Simulation summary

Q: What does ωB97M-V//r²SCAN+rVV10 give for the etch reaction HfF4(s) + 2 CH3CN(g) → HfF4(CH3CN)2(g) of bulk HfF4 [C2/c] (remark: only r2SCAN+rVV10 has a lab check's verdict)?
A: The overall reaction energy per removed atom is 1.41 eV.

Q: What does ωB97M-V//r²SCAN+rVV10 give for the etch reaction GaF3(s) + 3 H2(g) → GaH3(g) + 3 HF(g) of bulk crystalline GaF₃ [R-3c] (remark: only r2SCAN+rVV10 has a lab check's verdict)?
A: The overall reaction energy per removed atom is 4.40 eV.

Q: What does rev-vdW-DF2//r²SCAN+rVV10 give for the reaction Pd* + 2 Cl* + 2 NMe3(g) → Pd vacancy + PdCl2(NMe3)2(g) at a top Pd atom (originally bonded to 4 Cl) on α-PdCl₂(110) surface (1.55 nm² surface cell) (remark: not checked against measurements)?
A: The overall reaction energy per removed atom is 1.20 eV.

Q: What does RPBE//r²SCAN+rVV10 give for the reaction Al* + 3 F* + 2 CH3CN(g) → Al vacancy + AlF3(CH3CN)2(g) at a top Al atom (originally bonded to 6 F) on α-AlF3(01-12) at its sixfold site (1.92 nm² cell) (remark: not checked against measurements)?
A: The overall reaction energy per removed atom is 2.00 eV.

Task: estimate the RPBE//r²SCAN+rVV10 result for the etch reaction 1/2 Y2O3(s) + 3 Hacnac(g) → Y(acnac)3(g) + 1.5 H2O(g) (acnac = 4-iminopent-2-en-2-olate) of bulk crystalline Y₂O₃ [Ia-3] (remark: only r2SCAN+rVV10 has a lab check's verdict).
Answer: overall reaction energy per removed atom 0.40 eV

Q: What does rev-vdW-DF2//r²SCAN+rVV10 give for the reaction Fe* + 3 F* + Al(CH3)3(g) → Fe vacancy + FeF2(CH3)(g) + AlF(CH3)2(g) at a top Fe atom (originally bonded to 5 F) on (011̄2) FeF₃ at the fivefold site (1.33 nm² surface cell) (remark: r2SCAN+rVV10 missed its lab check on which materials etch)?
A: The overall reaction energy per removed atom is 2.57 eV.

Q: What does r²SCAN+rVV10 give for the etch reaction ZnF2(s) + Htfac(g) → ZnF(tfac)(g) + HF(g) (tfac = trifluoroacetylacetonate) of bulk ZnF2 [P42/mnm]?
A: The overall reaction energy per removed atom is 2.36 eV.

Task: estimate the HSE06-D3(BJ)//r²SCAN+rVV10 result for the reaction La* + 3 Cl* + 2 PEt3(g) → La vacancy + LaCl3(PEt3)2(g) at a top La atom (originally bonded to 8 Cl) on (101̄0)-oriented LaCl₃ surface (1.96 nm² surface cell) (remark: not checked against measurements).
Answer: overall reaction energy per removed atom 2.53 eV